First-principles data

an additional F atom in a-WN (mean of the model structures) was studied in r2SCAN meta-GGA (remark: not checked against measurements; a cell of the glass isn't fully settled; the settled glass's own saddles weren't calculated, which makes the barrier unsure; a most stable site has a host atom moved to another place, and a lower one may have been missed; a learned potential made the glass), where its ZPE correction to E_D equals -0.01 eV.